Relaxed structures from a DFT study of interstitial H at the C core of the 90° Shockley partial in SiC (F-43m)

They can include metastable forms and reference structures, such as a clean host or a free molecule. Learned potentials proposed many of the starting structures, and made any amorphous part.

The defect in the dipole's cell (C288HSi288, charge +1), relaxed in r2SCAN:
577
Lattice="15.0888 -15.1411 0.0158 16.9147 15.1411 -0.0209 0 0 12.3218" pbc="T T T"
C 15.717 -12.928 0.019
Si 17.463 -12.284 0.018
C 12.058 -10.416 0.019
C 17.397 -10.4 0.011
Si 13.839 -9.779 0.016
C 8.444 -7.888 0.022
C 13.823 -7.884 0.01
Si 15.606 -7.256 0.007
Si 10.241 -7.246 0.009
C 15.638 -5.365 0.003
Si 22.673 -4.811 0.009
Si 6.603 -4.703 0.015
Si 12.087 -4.719 0.003
C 22.689 -2.953 0.004
C 27.846 -2.901 0.018
C 6.53 -2.807 0.011
C 12.187 -2.824 0.001
Si 2.884 -2.201 0.017
Si 14.026 -2.199 -0.001
C 2.637 -0.31 0.035
C 14.28 -0.314 -0.001
Si 0.826 0.323 0.011
Si 6.053 0.367 0.026
C 27.27 2.161 0.019
Si 23.545 2.749 0.046
Si 29.05 2.829 0.008
Si 12.824 2.905 -0.005
C 18.152 4.732 -0.004
C 23.551 4.676 0.025
C 12.865 4.769 0
Si 25.354 5.322 0.012
Si 14.63 5.382 -0.002
Si 19.95 5.351 0
C 9.341 7.248 -0.009
C 19.968 7.25 0.002
C 14.636 7.259 0.002
Si 11.103 7.866 0.013
Si 16.402 7.889 -0.001
Si 21.757 7.881 0.008
C 11.079 9.732 0.035
C 16.367 9.777 -0.001
C 21.734 9.786 0
Si 12.827 10.368 0.006
Si 18.132 10.407 -0.003
C 18.04 12.298 -0.007
Si 14.478 12.914 -0.007
Si 24.428 -2.349 0.104
Si 10.921 0.506 0.122
C 24.468 -0.524 0.279
Si 8.801 0.513 1.182
C 20.035 -10.366 1.532
C 16.49 -7.886 1.547
C 21.779 -7.878 1.534
Si 18.259 -7.253 1.542
Si 23.551 -7.283 1.544
C 12.963 -5.353 1.549
C 18.282 -5.373 1.54
C 23.546 -5.433 1.547
Si 20.055 -4.761 1.538
Si 9.366 -4.669 1.513
Si 14.768 -4.731 1.545
C 20.123 -2.878 1.532
C 14.87 -2.837 1.544
C 9.407 -2.735 1.456
Si 21.892 -2.288 1.539
Si 11.329 -2.158 1.526
Si 16.687 -2.206 1.533
C 22.076 -0.393 1.49
C 26.953 -0.447 1.547
C 16.922 -0.319 1.518
H 25.891 -0.206 1.544
Si 18.749 0.308 1.487
Si 30.209 0.313 1.537
C 3.268 2.229 1.54
C 13.642 2.224 1.536
C 18.956 2.196 1.519
C 8.45 2.321 1.47
Si 20.793 2.797 1.522
Si 4.986 2.909 1.519
Si 15.424 2.854 1.534
Si 10.202 2.955 1.525
C 15.493 4.739 1.537
C 20.846 4.704 1.537
C 10.22 4.8 1.535
Si 6.7 5.408 1.507
Si 11.99 5.391 1.539
Si 17.275 5.369 1.536
C 22.668 7.246 1.55
C 11.988 7.254 1.549
C 17.291 7.26 1.539
Si 13.75 7.88 1.543
Si 19.073 7.888 1.54
C 13.717 9.756 1.547
C 19.044 9.786 1.54
Si 15.468 10.399 1.54
Si 20.824 10.425 1.539
C 15.382 12.285 1.535
Si 17.122 12.929 1.533
C 16.92 14.821 1.53
C 13.064 -12.935 1.563
Si 14.824 -12.294 1.561
C 14.744 -10.406 1.555
Si 11.136 -9.807 1.561
Si 16.509 -9.771 1.551
C 11.131 -7.889 1.553
Si 12.93 -7.256 1.552
Si 7.545 -7.239 1.563
C 7.551 -5.303 1.552
Si 25.292 -4.795 1.605
C 3.832 -2.816 1.562
Si 27.003 -2.304 1.583
Si 5.614 -2.153 1.572
C 5.345 -0.262 1.616
C 11.733 -0.297 1.585
Si 3.485 0.345 1.57
Si 13.491 0.336 1.552
C 24.387 2.091 1.64
Si 26.289 2.713 1.572
C 26.249 4.656 1.551
Si 22.655 5.321 1.564
C 25.262 -2.916 1.669
Si 23.82 0.243 1.815
C 9.088 -0.278 2.911
Si 8.595 -2.114 3.029
Si 21.299 0.266 3.022
Si 7.582 2.956 3.018
C 7.583 4.805 3.043
C 15.725 -12.926 3.102
Si 17.471 -12.283 3.099
C 12.064 -10.413 3.1
C 17.4 -10.401 3.091
Si 13.843 -9.777 3.095
Si 19.152 -9.757 3.082
C 8.443 -7.889 3.101
C 13.826 -7.884 3.09
C 19.133 -7.887 3.081
Si 15.608 -7.255 3.087
Si 20.896 -7.271 3.076
Si 10.237 -7.236 3.089
C 15.641 -5.366 3.083
C 20.902 -5.415 3.077
C 10.255 -5.305 3.075
Si 22.668 -4.842 3.081
Si 12.078 -4.707 3.088
Si 17.425 -4.737 3.08
Si 6.654 -4.647 3.097
C 22.673 -3.017 3.071
C 27.873 -2.908 3.118
C 12.157 -2.805 3.094
C 17.521 -2.849 3.076
C 6.65 -2.674 3.096
Si 2.877 -2.202 3.097
Si 14.016 -2.193 3.086
Si 19.309 -2.227 3.071
C 2.644 -0.309 3.097
C 14.28 -0.307 3.103
C 19.513 -0.339 3.055
C 29.411 -0.33 3.092
Si 0.841 0.324 3.089
Si 16.093 0.326 3.076
Si 27.612 0.29 3.091
Si 10.864 0.356 3.094
C 11.014 2.242 3.059
C 16.278 2.213 3.071
C 21.653 2.151 3.087
C 27.284 2.172 3.097
C 5.83 2.349 3.071
Si 18.083 2.841 3.064
Si 29.059 2.835 3.082
Si 12.79 2.863 3.072
C 12.845 4.742 3.077
C 18.157 4.735 3.072
C 23.548 4.673 3.124
Si 25.355 5.321 3.093
Si 9.346 5.409 3.07
Si 14.62 5.368 3.077
Si 19.956 5.355 3.076
C 14.63 7.249 3.081
C 9.341 7.26 3.075
C 19.977 7.262 3.079
Si 11.107 7.866 3.09
Si 16.398 7.884 3.08
Si 21.772 7.899 3.085
C 11.091 9.725 3.111
C 16.364 9.772 3.081
C 21.765 9.825 3.079
Si 12.839 10.363 3.098
Si 18.129 10.405 3.079
C 18.037 12.296 3.075
Si 14.497 12.915 3.084
Si 24.352 -2.33 3.241
Si 6.007 0.504 3.205
Si 23.539 2.748 3.175
C 23.84 -0.505 3.694
Si 8.121 0.518 4.268
C 22.297 -0.503 4.385
C 13.062 -12.933 4.648
Si 14.824 -12.294 4.644
C 14.744 -10.405 4.637
C 20.035 -10.363 4.631
Si 11.155 -9.78 4.639
Si 16.509 -9.77 4.632
C 11.141 -7.873 4.629
C 16.491 -7.885 4.627
C 21.78 -7.877 4.617
Si 18.26 -7.253 4.621
Si 23.549 -7.276 4.631
Si 7.544 -7.239 4.64
Si 12.936 -7.248 4.629
C 12.968 -5.351 4.624
C 18.285 -5.375 4.619
C 23.546 -5.423 4.633
C 7.55 -5.305 4.637
Si 20.058 -4.766 4.615
Si 9.364 -4.67 4.628
Si 14.77 -4.73 4.623
C 20.13 -2.893 4.61
C 3.817 -2.832 4.631
C 14.874 -2.84 4.621
C 9.401 -2.737 4.624
Si 21.903 -2.329 4.595
Si 26.975 -2.269 4.638
Si 5.585 -2.156 4.633
Si 16.685 -2.205 4.615
C 26.777 -0.375 4.577
C 16.914 -0.318 4.615
Si 13.434 0.345 4.641
Si 18.716 0.316 4.596
Si 30.225 0.315 4.628
C 3.263 2.23 4.629
C 13.631 2.225 4.616
C 18.94 2.205 4.608
C 8.44 2.323 4.554
Si 20.771 2.82 4.61
Si 26.357 2.81 4.65
Si 4.984 2.914 4.625
Si 10.197 2.912 4.595
Si 15.421 2.851 4.611
C 15.491 4.737 4.616
C 20.838 4.72 4.621
C 26.285 4.712 4.63
C 10.217 4.773 4.605
Si 22.648 5.335 4.644
Si 6.701 5.407 4.594
Si 11.984 5.381 4.618
Si 17.275 5.366 4.614
C 11.986 7.247 4.628
C 17.29 7.256 4.619
C 22.665 7.255 4.63
Si 13.751 7.871 4.625
Si 19.071 7.884 4.62
C 13.723 9.742 4.631
C 19.041 9.779 4.618
Si 15.471 10.394 4.625
Si 20.819 10.417 4.618
C 15.389 12.282 4.624
Si 17.129 12.929 4.621
C 16.94 14.823 4.619
Si 25.302 -4.813 4.67
C 25.282 -2.959 4.715
Si 11.291 -2.159 4.65
C 5.191 -0.286 4.685
C 11.569 -0.27 4.691
Si 3.432 0.34 4.653
C 24.57 2.141 4.727
Si 25.009 0.261 4.919
C 7.831 -0.287 5.982
Si 21.492 0.262 6.02
Si 19.327 -2.221 6.14
Si 8.324 -2.148 6.103
C 19.612 -0.338 6.086
Si 16.08 0.326 6.147
Si 27.578 0.264 6.121
C 21.685 2.159 6.122
C 5.878 2.257 6.15
Si 18.075 2.845 6.147
Si 7.589 2.941 6.106
C 7.581 4.792 6.128
Si 9.346 5.393 6.144
C 15.723 -12.925 6.187
Si 17.467 -12.281 6.182
C 12.059 -10.414 6.181
C 17.401 -10.396 6.173
Si 13.84 -9.777 6.177
Si 19.151 -9.74 6.164
C 8.443 -7.884 6.182
C 13.824 -7.882 6.171
C 19.139 -7.869 6.162
Si 15.608 -7.253 6.168
Si 20.907 -7.252 6.158
Si 10.241 -7.244 6.17
C 15.641 -5.363 6.164
C 20.926 -5.381 6.159
C 10.27 -5.329 6.156
Si 22.699 -4.785 6.172
Si 6.603 -4.702 6.176
Si 12.087 -4.718 6.164
Si 17.428 -4.734 6.159
C 22.751 -2.902 6.166
C 27.852 -2.913 6.177
C 6.53 -2.807 6.172
C 12.186 -2.823 6.162
C 17.528 -2.845 6.153
Si 2.887 -2.201 6.183
Si 14.024 -2.199 6.161
C 2.645 -0.311 6.205
C 14.277 -0.313 6.161
C 29.38 -0.338 6.157
Si 0.839 0.324 6.19
Si 6.054 0.368 6.188
C 16.271 2.213 6.153
C 27.278 2.159 6.184
C 11.065 2.347 6.151
Si 23.546 2.755 6.209
Si 29.054 2.831 6.172
Si 12.824 2.905 6.155
C 18.151 4.734 6.156
C 23.55 4.681 6.183
C 12.864 4.769 6.159
Si 25.353 5.328 6.17
Si 14.63 5.382 6.159
Si 19.949 5.354 6.16
C 9.341 7.245 6.151
C 14.636 7.257 6.165
C 19.967 7.252 6.162
Si 11.105 7.859 6.171
Si 16.403 7.888 6.162
Si 21.757 7.883 6.168
C 11.082 9.721 6.195
C 16.369 9.774 6.165
C 21.734 9.787 6.161
Si 12.831 10.359 6.167
Si 18.133 10.406 6.162
C 18.044 12.296 6.162
Si 14.48 12.908 6.16
Si 24.523 -2.322 6.309
Si 10.922 0.506 6.282
C 25.051 -0.501 6.737
Si 8.8 0.513 7.344
C 26.581 -0.493 7.502
C 9.407 -2.735 7.617
C 22.142 -0.383 7.608
Si 18.748 0.311 7.646
C 8.449 2.32 7.63
C 13.061 -12.936 7.726
Si 14.821 -12.295 7.724
C 14.742 -10.406 7.717
C 20.035 -10.367 7.694
Si 11.132 -9.806 7.72
Si 16.508 -9.77 7.712
C 11.13 -7.888 7.713
C 16.491 -7.885 7.707
C 21.777 -7.882 7.695
Si 12.929 -7.256 7.712
Si 18.261 -7.25 7.703
Si 23.547 -7.292 7.704
Si 7.545 -7.237 7.723
C 12.963 -5.353 7.709
C 18.288 -5.37 7.699
C 23.541 -5.448 7.708
C 7.551 -5.301 7.712
Si 20.062 -4.754 7.697
Si 9.366 -4.668 7.675
Si 14.768 -4.731 7.705
C 20.139 -2.871 7.686
C 3.834 -2.817 7.725
C 14.87 -2.837 7.704
Si 21.912 -2.273 7.69
Si 26.961 -2.328 7.721
Si 5.616 -2.154 7.735
Si 11.328 -2.158 7.688
Si 16.687 -2.205 7.692
C 11.731 -0.296 7.747
C 16.921 -0.318 7.678
Si 3.49 0.346 7.736
Si 13.489 0.337 7.713
Si 30.181 0.312 7.701
C 3.27 2.229 7.704
C 13.641 2.225 7.697
C 18.954 2.199 7.679
Si 26.269 2.723 7.719
Si 20.791 2.803 7.681
Si 4.987 2.908 7.681
Si 15.423 2.855 7.696
Si 10.202 2.953 7.686
C 15.493 4.739 7.699
C 20.845 4.708 7.697
C 26.245 4.664 7.706
C 10.22 4.797 7.695
Si 22.653 5.327 7.722
Si 6.699 5.405 7.668
Si 11.99 5.388 7.7
Si 17.275 5.369 7.698
C 11.988 7.248 7.71
C 17.292 7.259 7.702
C 22.668 7.25 7.71
Si 13.748 7.878 7.707
Si 19.073 7.888 7.702
C 13.714 9.755 7.713
C 19.046 9.784 7.703
Si 15.465 10.396 7.704
Si 20.825 10.424 7.702
C 15.375 12.282 7.702
Si 17.116 12.928 7.699
C 16.903 14.821 7.698
Si 25.29 -4.839 7.772
C 5.349 -0.262 7.779
C 24.378 2.107 7.797
C 25.261 -2.999 7.851
Si 23.892 0.232 7.97
C 9.088 -0.278 9.073
Si 21.326 0.263 9.148
Si 19.15 -9.759 9.243
C 19.131 -7.89 9.242
Si 15.606 -7.257 9.247
Si 20.893 -7.275 9.237
C 15.64 -5.367 9.243
C 20.897 -5.42 9.237
C 10.255 -5.305 9.236
Si 22.663 -4.851 9.238
Si 12.078 -4.707 9.249
Si 17.425 -4.737 9.238
C 22.665 -3.027 9.225
C 17.523 -2.849 9.232
Si 14.016 -2.193 9.247
Si 19.312 -2.226 9.223
Si 8.595 -2.114 9.191
C 19.53 -0.337 9.201
C 29.277 -0.336 9.202
Si 0.834 0.324 9.247
Si 16.094 0.326 9.236
Si 27.391 0.262 9.166
C 11.014 2.242 9.221
C 16.279 2.213 9.232
C 21.652 2.153 9.241
C 27.244 2.161 9.239
C 5.83 2.347 9.232
Si 18.084 2.841 9.226
Si 29.036 2.817 9.236
Si 12.79 2.863 9.234
Si 7.582 2.954 9.18
C 12.845 4.741 9.24
C 18.157 4.734 9.234
C 7.582 4.802 9.203
Si 9.344 5.404 9.231
Si 14.619 5.368 9.239
Si 19.957 5.355 9.239
C 14.629 7.249 9.244
C 9.338 7.253 9.236
C 19.978 7.261 9.241
Si 16.398 7.883 9.242
Si 21.773 7.899 9.247
C 16.363 9.771 9.243
C 21.766 9.824 9.241
Si 18.128 10.404 9.24
C 18.034 12.294 9.236
Si 14.462 12.917 9.234
C 15.723 -12.927 9.262
Si 17.469 -12.284 9.26
C 12.052 -10.424 9.258
C 17.398 -10.402 9.252
Si 13.835 -9.784 9.255
C 8.443 -7.887 9.261
C 13.822 -7.888 9.25
Si 10.236 -7.236 9.25
Si 6.654 -4.648 9.259
C 27.838 -2.894 9.277
C 12.157 -2.805 9.255
C 6.651 -2.675 9.258
Si 2.875 -2.203 9.258
C 2.64 -0.31 9.258
C 14.28 -0.307 9.264
Si 10.864 0.356 9.257
Si 23.527 2.762 9.324
C 23.544 4.683 9.281
Si 25.352 5.324 9.251
Si 11.107 7.852 9.256
C 11.088 9.702 9.28
Si 12.823 10.365 9.258
Si 24.345 -2.349 9.385
Si 6.009 0.503 9.367
C 23.825 -0.515 9.767
Si 8.122 0.518 10.431
C 22.287 -0.518 10.521
Si 21.888 -2.344 10.745
Si 18.727 0.313 10.749
C 8.441 2.323 10.716
C 13.044 -12.938 10.798
Si 14.813 -12.3 10.799
C 14.737 -10.41 10.796
C 20.033 -10.366 10.792
Si 11.15 -9.784 10.798
Si 16.504 -9.774 10.792
C 11.14 -7.876 10.79
C 16.486 -7.889 10.788
C 21.776 -7.883 10.778
Si 12.934 -7.251 10.789
Si 18.255 -7.257 10.782
Si 23.545 -7.284 10.79
Si 7.545 -7.241 10.802
C 12.967 -5.353 10.784
C 18.278 -5.38 10.779
C 23.535 -5.434 10.794
C 7.551 -5.307 10.799
Si 20.05 -4.773 10.774
Si 25.291 -4.824 10.828
Si 9.364 -4.671 10.789
Si 14.77 -4.732 10.783
C 20.117 -2.898 10.765
C 3.817 -2.833 10.791
C 14.875 -2.841 10.78
C 9.401 -2.737 10.786
Si 26.938 -2.264 10.812
Si 5.585 -2.156 10.794
Si 11.292 -2.159 10.812
Si 16.688 -2.206 10.774
C 26.702 -0.371 10.773
C 5.19 -0.287 10.845
C 16.921 -0.32 10.772
Si 3.431 0.34 10.811
Si 13.435 0.345 10.803
Si 30.166 0.31 10.752
C 3.262 2.228 10.788
C 13.632 2.225 10.777
C 18.943 2.202 10.768
Si 20.773 2.813 10.769
Si 26.338 2.805 10.804
Si 4.983 2.912 10.786
Si 10.197 2.912 10.757
Si 15.422 2.851 10.772
C 15.491 4.737 10.778
C 20.839 4.715 10.783
C 26.28 4.708 10.789
C 10.216 4.773 10.767
Si 22.648 5.335 10.806
Si 6.699 5.403 10.754
Si 11.985 5.38 10.783
Si 17.275 5.365 10.776
C 11.986 7.244 10.794
C 17.29 7.256 10.78
C 22.665 7.254 10.792
Si 13.748 7.875 10.786
Si 19.072 7.883 10.781
C 13.716 9.75 10.79
C 19.041 9.778 10.779
Si 15.465 10.398 10.781
Si 20.819 10.416 10.779
C 15.375 12.287 10.774
Si 17.117 12.93 10.772
C 16.905 14.823 10.757
C 25.253 -2.973 10.872
C 11.57 -0.27 10.852
C 24.548 2.153 10.867
Si 24.898 0.271 11.007
C 7.83 -0.287 12.143
C 19.611 -0.344 12.246
Si 21.493 0.248 12.184
Si 19.147 -9.745 12.325
C 19.132 -7.877 12.323
Si 20.898 -7.263 12.318
C 20.907 -5.399 12.32
C 10.27 -5.331 12.317
Si 17.425 -4.737 12.32
C 17.525 -2.848 12.314
Si 19.322 -2.226 12.3
Si 8.323 -2.149 12.263
C 29.387 -0.333 12.305
Si 16.084 0.324 12.306
Si 27.587 0.277 12.291
C 21.689 2.147 12.285
C 16.273 2.212 12.313
C 5.878 2.257 12.31
C 11.066 2.347 12.313
Si 18.078 2.841 12.308
Si 7.589 2.942 12.267
C 7.581 4.793 12.289
Si 9.346 5.395 12.306
